DFT results

[MACE-MPA-0 (machine-learned potential)] AlMoTa₂N₂ [P4/nmm], Ga_Al defect, 1 in 8: substitution energy = 0.82 eV
[HSE06] Ni₅CuPt₄Ir₄ [P1̄] (remark: doubtful: it includes the strain energy of another functional's geometry): formation energy = -0.08 eV/atom
[BEEF-vdW] WSnS2Se2, Te substituting for Se (2-fold site) in a sheet, 12.5% Te (remark: doubtful): density of states within about 0.4 eV of the Fermi level = 0.382 states/eV per atom
[HSE06+D3(BJ)] Ga₈Te₃S₅ [P1]: calculated widest gap near the Fermi level = 1.177 eV, calculated gap between filled and empty levels = 1.177 eV
[MS-B86bl] AlGa₂CuSr(100) surface [I4̄m2], 10.5 Å film (remark: doubtful: it includes the strain energy of another functional's geometry): surface energy = 0.97 J/m2
[SevenNet-l3i5+D3(BJ) (machine-learned potential)] BiCdBaF [P4/nmm] (remark: without LO-TO splitting): highest zone-center phonon = 222 cm-1
[HSE06] pyrochlore indium germanate, Sc_In defect, 1 in 8: calculated widest gap near the Fermi level = 3.332 eV, calculated gap between filled and empty levels = 3.332 eV [measured: undoped In2Ge2O7 (C2/m): band gap = 4.43 eV]
[LDA] Sc2Ge3S3Te3 [R3m], Pb substituting for Sc (3-fold site), 1 in 6: density of states within about 0.4 eV of the Fermi level = 0.172 states/eV per atom
[HSE12] NiCr₄ [Fmmm]: calculated band gap = 0.00 eV
[HSE06] Nb₃Ti₄(110) surface [I4/mmm], 6.9 Å film: density of states within about 0.2 eV of the Fermi level = 1.187 states/eV per atom
[LDA] L10 AuCu [P4/mmm], Mn substituting for Cu, 1 in 16 (remark: doubtful: it includes the strain energy of another functional's geometry): substitution energy = 0.57 eV
[MACE-MPA-0 (machine-learned potential)] IrRuSrSi₂ [I4̄m2]: shear modulus (Hill average) = 68.47 GPa, Young's modulus (Hill average) = 163.6 GPa, elastic constant C11 = 224.7 GPa, elastic constant C12 = 91.59 GPa, elastic constant C13 = 40.81 GPa, elastic constant C33 = 98.11 GPa